First-principles data

Q: What does RPBE on r2SCAN geometries give for Ru on the Si site (Ru_{Si}) in titanium carbosilicide (Ti₃SiC₂) (space group P6₃/mmc) (remark: not checked against measurements)?
A: The heat of solution of ruthenium (references: bulk Ru and bulk Si) is 0.88 eV.

Q: What does PBE0-D3(BJ) on r2SCAN+rVV10 geometries give for one He atom in amorphous SiO2 of low density (at one cell's lowest site, centred 3.09 Å from the nearest atom of the undisturbed glass, closest contact He to O 3.10 Å) (remark: not checked against measurements; the glass is a bond-switching model)?
A: The incorporation energy E_inc (free-gas reference, negative means bound) is -0.06 eV.

Task: estimate the PBEsol on r2SCAN geometries result for amorphous As₂Se₃ with one added Au atom (charge state 0, averaged over the lowest-energy site in each cell) (remark: not checked against measurements; a learned potential made the glass; the guest binds to a flaw of the glass in some cells; charge or spin leaves the guest in some cells).
Answer: E_sol (ref. bulk Au) 0.48 eV and solution energy referenced to the isolated Au atom -3.25 eV

Task: estimate the rev-vdW-DF2 on r2SCAN+rVV10 geometries result for one Ne atom in amorphous ZrO2 (at one cell's lowest site, centred 2.32 Å from the nearest atom of the undisturbed glass, closest contact Ne to O 2.48 Å) (remark: not checked against measurements; a learned potential made the glass).
Answer: incorporation energy E_inc (free-gas reference, negative means bound) 0.41 eV